Simulation summary

According to HSE06, Te migration by the vacancy mechanism in SiC [P63mc] (4H, on Si's site, paired with a vacancy of Si, charge -2) has a migration barrier (within the (0 0 1) plane) of 4.62 eV and a top of the highest hop in which the guest moves of 2.55 eV.
According to r²SCAN, molybdenum interstitial migration in rhombohedral lanthanum aluminate (2+ charge state, unpaired electrons: 4) (remark: If the spin changes on the way, to 2 unpaired electrons, the barrier in r2SCAN could be as low as 0.89 eV; If the spin changes on the way, to 2 unpaired electrons, the barrier in HSE06 could be as low as 0.89 eV; If the spin changes on the way, to 0 unpaired electrons, the barrier in r2SCAN in the smaller cell could be as low as 1.03 eV; In r2SCAN, in the smaller cell, this record's own spin lies at only 1.24 eV at the highest saddle of the path with 0 unpaired electrons) has a migration barrier (in all three dimensions) of 2.16 eV.
According to r²SCAN, diffusion of the Sc_Ga-V_Ga complex in β-gallium oxide (3- charge state) (remark: r2SCAN's barrier changed by -0.47 eV from the smaller supercell to the larger, so it may not be converged in the cell's size; this method missed its lab check) has a migration barrier (along [0 1 0]) of 1.84 eV.
According to RPA+ on HSE06's orbitals, sulfur interstitial migration in zinc oxide (2+ charge state) (remark: In earlier runs, with structures that HSE06 relaxed itself, its barrier was 1.14 eV, so r2SCAN's may not suit this or the later methods; this method missed its lab check) has a migration barrier (within the (0 0 1) plane) of 1.00 eV.
According to HSE06, tungsten interstitial migration in ordered zinc blende SiGe (neutral charge state) (remark: At the highest saddle the closed shell isn't the lowest electronic state; If the spin changes on the way, to 2 unpaired electrons, the barrier in r2SCAN could be as low as 2.16 eV; If the spin changes on the way, to 2 unpaired electrons, the barrier in HSE06 could be as low as 2.18 eV; If the spin changes on the way, to 4 unpaired electrons, the barrier in r2SCAN in the smaller cell could be as low as 2.20 eV) has a migration barrier (in all three dimensions) of 2.62 eV.
At the CCSD(T) embedded in RPA+ level, gallium interstitial migration in indium phosphide (3+ charge state) shows a migration barrier (in all three dimensions) of 1.50 eV.
At the CCSD(T) embedded in RPA+ level, gallium interstitial migration in zinc blende ZnS (3+ charge state) (remark: this method missed its lab check) shows a migration barrier (in all three dimensions) of 2.20 eV.
According to HSE06, chromium interstitial migration in cadmium telluride (1+ charge state, unpaired electrons: 5) (remark: The lowest form's or the saddle's largest moves, in the smaller cell and then in HSE06, add up to over 0.8 Å, so HSE06's value is less sure) has a migration barrier (in all three dimensions) of 0.24 eV.
According to HSE06 on a learned potential's paths, lanthanum interstitial migration in La438 [I4/mmm, No. 139] (ion charge: 3, path: the easiest) has a migration barrier of 3.97 eV.
At the r2SCAN on a learned potential's paths level, Sr migration by the vacancy mechanism in Sr2Bi2O5 [Pnma] (charge: 2, path: the easiest) shows a migration barrier of 1.41 eV.
According to r²SCAN, manganese interstitial migration in corundum alumina (3+ charge state, unpaired electrons: 2) (remark: If the spin changes on the way, to 4 unpaired electrons, the barrier in r2SCAN could be as low as 2.45 eV; In HSE06 the form with 4 unpaired electrons is 0.11 eV lower, and its own barrier is 2.27 eV; this method missed its lab check) has a migration barrier (in all three dimensions) of 3.64 eV.
According to HSE06, hydrogen interstitial migration in hexagonal lanthanum oxide (1- charge state) has a migration barrier (within the (0 0 1) plane) of 1.16 eV.